First-principles data

formula	case	theory	remark	result
reconstructed amorphous Al2O3 with OH, then OH replaced by F at 5.4 per nm²	recoil ejection of AlF from the surface, one trajectory at a recoil energy of 21.57 eV, collective outward-normal kick to AlF including bridging ligands, 3 Al-O and 1 F-Al surface bonds, Al 2.24 Å below the highest atom, 1.11 nm² cell, 0 K, departing species defined as the kicked atoms and any ligands hanging on them, excluding any that split off	r²SCAN molecular dynamics	a learned potential made the glass	m_sph of the departing fragment at t = 52.05 fs 0.00 μ_B; m_sph of the departing fragment at t = 75.19 fs 0.00 μ_B
rearranged form of bare monoclinic HfO2(001), then modified (added HCl: 5.7 per nm²)	recoil ejection of HfCl from the surface, single-trajectory MD, 15.44 eV recoil of the whole HfCl group along the outward surface normal, 5 Hf-O and 1 Hf-Cl bonds to the surface, Hf 2.21 Å below the highest atom, 1.06 nm² cell, 0 K, departing fragment including ligands taken along by the kicked atoms and excluding any that broke off	r²SCAN molecular dynamics	may be off, as the trajectory didn't conserve energy well	m_sph of the departing fragment at t = 14.8 fs 0.00 μ_B; m_sph of the departing fragment at t = 29.8 fs 0.00 μ_B; m_sph of the departing fragment at t = 46.3 fs 0.00 μ_B; m_sph of the departing fragment at t = 65.8 fs 0.00 μ_B; m_sph of the departing fragment at t = 89.49 fs 0.00 μ_B; m_sph of the departing fragment at t = 117.97 fs 0.00 μ_B
fluorine-modified monoclinic ZrO2(-111) (formerly bare, O substituted by 2 F, 6.8 per nm²)	recoil ejection of ZrF from the surface, E_kick = 14.21 eV away from the surface along its normal, on ZrF as a whole incl. bridging ligands, single run, 4 Zr-O, 3 Zr-F and 1 F-Zr anchoring bonds, Zr 2.95 Å below the topmost atom, 1.33 nm² cell, 0 K, fragment tracked as kicked atoms with attached ligands, dissociated ones removed	r²SCAN molecular dynamics	may be off, as the trajectory didn't conserve energy well	m_sph of the departing fragment at t = 107.62 fs 0.00 μ_B; m_sph of the departing fragment at t = 136.34 fs 0.00 μ_B; m_sph of the departing fragment at t = 175.34 fs 0.00 μ_B; m_sph of the departing fragment at t = 217.34 fs 0.00 μ_B; m_sph of the departing fragment at t = 253.34 fs 0.00 μ_B
reconstructed bare β-Si3N4(0001)	recoil ejection of Si from the surface, kick 25° from the outward normal at a random open azimuth to the Si atom, which has 3 Si-N bonds to the surface and lies 0.66 Å below the highest atom, 1.50 nm² cell at 0 K, one trajectory after a recoil of 19.74 eV, the departing fragment being the kicked atoms with any ligands that hung on them, less any that have broken away	r²SCAN molecular dynamics	-	m_sph of the departing fragment at t = 5.54 fs 0.00 μ_B; m_sph of the departing fragment at t = 10.6 fs 0.25 μ_B; m_sph of the departing fragment at t = 15.83 fs 0.03 μ_B; m_sph of the departing fragment at t = 21.36 fs 0.03 μ_B; m_sph of the departing fragment at t = 27.48 fs 0.05 μ_B; m_sph of the departing fragment at t = 34.59 fs 0.14 μ_B
GaN(0001) at an Cl coverage of 3/4 relative to the outermost Ga atoms	recoil ejection of Ga from the surface, kick along the outward normal to the Ga atom, which has 3 Ga-N and 2 Ga-Cl bonds to the surface and lies 2.12 Å below the highest atom, 1.05 nm² cell at 0 K, one trajectory after a recoil of 7.093 eV, the departing fragment being the kicked atoms with any ligands that hung on them, less any that have broken away	r²SCAN molecular dynamics	may be off, as the trajectory didn't conserve energy well	m_sph of the departing fragment at t = 219.34 fs 0.00 μ_B; m_sph of the departing fragment at t = 373.72 fs 0.00 μ_B; m_sph of the departing fragment at t = 424.24 fs 0.00 μ_B; m_sph of the departing fragment at t = 488.8 fs 0.00 μ_B
H-modified W(110) (28.3 H nm⁻² added to the bare surface)	recoil ejection of WH from the surface, kick along the outward normal to the group WH as a whole, which has 10 W-W and 4 W-H bonds to the surface and whose W lies 1.73 Å below the highest atom, 0.85 nm² cell at 0 K, one trajectory after a recoil of 11.28 eV, the departing fragment being the kicked atoms with any ligands that hung on them, less any that have broken away	r²SCAN molecular dynamics	-	m_sph of the departing fragment at t = 178.2 fs 1.89 μ_B; m_sph of the departing fragment at t = 249.14 fs 1.84 μ_B; m_sph of the departing fragment at t = 332.56 fs 1.88 μ_B; m_sph of the departing fragment at t = 420.19 fs 1.91 μ_B
initially bare amorphous InGaZnO4, then with 7.7 HCl per nm² added	recoil ejection of ZnCl from the surface, E_kick = 5.208 eV away from the surface along its normal, on ZnCl as a whole incl. bridging ligands, single run, 1 Zn-O, 2 Zn-Cl and 1 Cl-Zn anchoring bonds, Zn 0.91 Å below the topmost atom, 1.16 nm² cell, 0 K, fragment tracked as kicked atoms with attached ligands, dissociated ones removed	r²SCAN molecular dynamics	may be off, as the trajectory didn't conserve energy well; a learned potential made the glass	m_sph of the departing fragment at t = 227.8 fs 0.00 μ_B; m_sph of the departing fragment at t = 284.8 fs 0.00 μ_B
monolayer of MoS2, then modified (S replaced by 2 O: 11.5 per nm²)	recoil ejection of MoO4 from the surface, kick along the outward normal to the group MoO4 as a whole with ligands that it shared with its neighbours, which has 2 Mo-O and 3 O-Mo bonds to the surface and whose Mo lies 1.85 Å below the highest atom, 1.40 nm² cell at 0 K, one trajectory after a recoil of 24.06 eV, the departing fragment being the kicked atoms with any ligands that hung on them, less any that have broken away	r²SCAN molecular dynamics	-	m_sph of the departing fragment at t = 85.38 fs 0.00 μ_B; m_sph of the departing fragment at t = 101.88 fs 0.00 μ_B; m_sph of the departing fragment at t = 118.45 fs 0.00 μ_B; m_sph of the departing fragment at t = 141.22 fs 0.00 μ_B; m_sph of the departing fragment at t = 164.05 fs 0.00 μ_B; m_sph of the departing fragment at t = 173.51 fs 0.00 μ_B
dimerized Si0.5Ge0.5(100) (2×1) precovered with one H per dimer atom and loaded with an additional 2.4 HCl per nm²	recoil ejection of Cl from the surface, kick along the outward normal to the Cl atom, which has 1 Cl-Si bond to the surface and is outermost, 1.22 nm² cell at 0 K, one trajectory after a recoil of 4.203 eV, the departing fragment being the kicked atoms with any ligands that hung on them, less any that have broken away	r²SCAN molecular dynamics	-	m_sph of the departing fragment at t = 10.71 fs 0.00 μ_B; m_sph of the departing fragment at t = 23.46 fs 0.00 μ_B; m_sph of the departing fragment at t = 38.86 fs 0.00 μ_B; m_sph of the departing fragment at t = 69.66 fs 0.00 μ_B; m_sph of the departing fragment at t = 131.26 fs 0.07 μ_B; m_sph of the departing fragment at t = 243.46 fs 0.10 μ_B